Simulation summary

We ran r²SCAN on HSE06 geometries on O incorporated on the N sublattice (O(N)) in hexagonal BN (at the measured lattice, charge 0, spin 1/2, about Cs symmetry, nucleus: N with 3 B at 1.43 to 1.46 Å, 2.91 Å from the atom with the most spin, mean of 2 alike) (remark: in a test radical the isotropic part was over 25% off the all-electron value) and found that its isotropic ¹⁴N hyperfine coupling a is 0.79 MHz and its axial ¹⁴N hyperfine coupling b (A∥ = a + 2b) is 0.12 MHz.
When the C–vacancy complex (C(N)–V(N)) in Si2N2O [Cmc21] (charge -1, spin 1/2, about C1 symmetry, nucleus: N with 3 Si at 1.69 to 1.74 Å, 1.72 Å from the atom with the most spin) is calculated with HSE, the isotropic ¹⁴N hyperfine coupling a is 16.0 MHz, the axial ¹⁴N hyperfine coupling b (A∥ = a + 2b) is 1.70 MHz, the quadrupole coupling eQVzz/h of ¹⁴N is -1.92 MHz, the field-gradient asymmetry η is 0.35, the net spin on the atom (in its Voronoi cell) is 0.034 electrons and the net s spin on the atom (in its PAW sphere) is 0.005 electrons.
We ran HSE on N on C's site in C [Fd-3m] (charge 0, spin 1/2, about C3v symmetry, nucleus: N with 3 C at 1.47 Å, part of the defect, 2.04 Å from the atom with the most spin) and found that its isotropic ¹⁴N hyperfine coupling a is 82.2 MHz, its axial ¹⁴N hyperfine coupling b (A∥ = a + 2b) is 10.8 MHz, its quadrupole coupling eQVzz/h of ¹⁴N is -5.75 MHz, its field-gradient asymmetry η is 0.00, its net spin on the atom (in its Voronoi cell) is 0.184 electrons and its net s spin on the atom (in its PAW sphere) is 0.027 electrons.
When a missing Al atom (V(Al)) in w-AlN (charge 0, spin 3/2, about C3v symmetry, nucleus: N with 4 Al at 1.88 to 1.90 Å, 2.94 Å from the atom with the most spin, mean of 6 alike) is calculated with DD-PBE0 on HSE06 geometries, the isotropic ¹⁴N hyperfine coupling a is 0.84 MHz, the axial ¹⁴N hyperfine coupling b (A∥ = a + 2b) is 0.61 MHz, the quadrupole coupling eQVzz/h of ¹⁴N is 0.06 MHz and the net spin on the atom (in its Voronoi cell) is 0.030 electrons.
We ran PBEsol on HSE06 geometries on N incorporated on the O sublattice (N(O)) in monoclinic HfO2 (charge 0, spin 1/2, on the O site with 3 Hf at a mean 2.08 Å, about C1 symmetry, nucleus: N with 3 Hf at 2.10 to 2.18 Å, part of the defect and with the most spin) (remark: this charge is never the stable one) and found that its isotropic ¹⁴N hyperfine coupling a is 13.0 MHz, its axial ¹⁴N hyperfine coupling b (A∥ = a + 2b) is 32.2 MHz, its quadrupole coupling eQVzz/h of ¹⁴N is 6.21 MHz and its net spin on the atom (in its Voronoi cell) is 0.753 electrons.
When Fe incorporated on the Si sublattice (Fe(Si)) in β-Si3N4 (charge -1, spin 5/2, about Cs symmetry, nucleus: N with 2 Si at 1.68 Å and 1 Fe at 1.90 Å, 1.9 Å from the atom with the most spin) is calculated with r²SCAN on HSE06 geometries (remark: in a test radical the isotropic part was over 25% off the all-electron value), the isotropic ¹⁴N hyperfine coupling a is 6.46 MHz and the axial ¹⁴N hyperfine coupling b (A∥ = a + 2b) is -1.02 MHz.
We ran DD-PBE0 on HSE06 geometries on the N–H complex (N(O)–H(i)) in zincite (ZnO) (charge +1, spin 1/2, about Cs symmetry, nucleus: N with 1 H at 1.03 Å and 3 Zn at 1.98 to 2.30 Å, part of the defect and with the most spin) and found that its isotropic ¹⁴N hyperfine coupling a is 25.9 MHz, its axial ¹⁴N hyperfine coupling b (A∥ = a + 2b) is 35.9 MHz and its net spin on the atom (in its Voronoi cell) is 0.715 electrons.
We ran r²SCAN on HSE06 geometries on N on O's site in rutile SnO2 [P42/mnm] (charge 0, spin 1/2, about C2v symmetry, nucleus: N with 3 Sn at 2.10 to 2.11 Å, part of the defect and with the most spin) (remark: in a test radical the isotropic part was over 25% off the all-electron value) and found that its isotropic ¹⁴N hyperfine coupling a is 59.0 MHz and its axial ¹⁴N hyperfine coupling b (A∥ = a + 2b) is 41.4 MHz.
We ran DD-PBE0 on HSE06 geometries on Sn on Ga's site next to a vacancy of Ga in wurtzite GaN [P63mc] (charge -1, spin 1/2, about C1 symmetry, nucleus: N with 4 Ga at 1.94 to 1.96 Å, 2.97 Å from the atom with the most spin, the higher in isotropic coupling's size of 2 such) and found that its isotropic ¹⁴N hyperfine coupling a is 4.83 MHz, its axial ¹⁴N hyperfine coupling b (A∥ = a + 2b) is 2.18 MHz, its quadrupole coupling eQVzz/h of ¹⁴N is -0.06 MHz and its net spin on the atom (in its Voronoi cell) is 0.038 electrons.
When the Al–N complex (Al(Zn)–N(O)) in InGaZnO4 [P2/m] (Ga and Zn ordered in rows, charge +1, spin 1/2, on the O site with 2 Ga and 2 Zn at a mean 2.03 Å, about Cs symmetry, nucleus: N with 1 Al at 1.91 Å and 2 Ga at 1.96 to 1.97 Å, part of the defect and with the most spin) is calculated with r²SCAN on HSE06 geometries (remark: in a test radical the isotropic part was over 25% off the all-electron value), the isotropic ¹⁴N hyperfine coupling a is 56.9 MHz and the axial ¹⁴N hyperfine coupling b (A∥ = a + 2b) is 38.8 MHz.
We ran PBEsol on HSE06 geometries on the Ge–N complex (Ge(In)–N(O)) in bixbyite In2O3 (charge +3, spin 1/2, on the In site with 6 O at a mean 2.19 Å, about C1 symmetry, nucleus: N with 1 O at 1.35 Å and 1 Ge at 1.87 Å, part of the defect and with the most spin) and found that its isotropic ¹⁴N hyperfine coupling a is 19.3 MHz, its axial ¹⁴N hyperfine coupling b (A∥ = a + 2b) is 31.9 MHz and its net spin on the atom (in its Voronoi cell) is 0.636 electrons.
We ran DD-PBE0 on HSE06 geometries on the N–O complex (N(Si)–O(i)) in diamond cubic Si (charge 0, spin 1/2, about C1 symmetry, nucleus: N with 3 Si at 1.79 to 1.85 Å, part of the defect, 3.21 Å from the atom with the most spin) and found that its isotropic ¹⁴N hyperfine coupling a is 23.7 MHz, its axial ¹⁴N hyperfine coupling b (A∥ = a + 2b) is 1.53 MHz, its quadrupole coupling eQVzz/h of ¹⁴N is -2.71 MHz and its net spin on the atom (in its Voronoi cell) is 0.055 electrons.